- clean stepped Si(001)-2×1 with rebonded SB steps, reaction NH3(g) → NH2* + H* (dissociative adsorption) at two neighbouring rebonded atoms at a step's foot (bare Si and bare Si), 4.73 nm² simulation cell: r2SCAN+rVV10 (remark: other bonds change too; the steps were kept buckled, though a level form with spins is lower in some methods) N-Si bond length of the newly formed bond in the product 1.72 Å, H-Si bond length of the newly formed bond in the product 1.49 Å
- Ca-doped, O-deficient Pca2_1 ZrO2 with Ca on 3.12% of cation sites and O vacancies on 1.56% (charge-compensating) plus 1.56% (uncompensated) of the O sites, stress-free, one Zr31CaO62 SQS, homogeneous ferroelectric reversal, oxygen shifting across the cation planes via the Pbcm phase: r2SCAN (remark: not checked against measurements) polarization reversal barrier 140.5 meV per formula unit, ΔE between final and initial polarization states, E_final − E_initial, with dopants kept on their original sites 7.9 meV per formula unit, Ps along c (ΔP/2) 66.7 μC/cm2
- SiO2 (silicon dioxide) (P3_121), α-quartz: r2SCAN Bader charge of O (on the site beside 2 Si) -1.63 e, Bader charge of Si (on the site beside 4 O) 3.27 e
- M-phase (P21/c) ZrO2 (110) film with 8 layers of metal ions and vacuum on both sides, without adsorbed species: HSE06 on r2SCAN+rVV10 geometries (remark: not checked against measurements; the k-mesh can miss a band edge) ionisation energy I (mean of top and bottom faces) 6.71 eV, E_vac − E_CBM averaged over both faces 1.53 eV, calculated band-gap energy (counting any surface states) 5.18 eV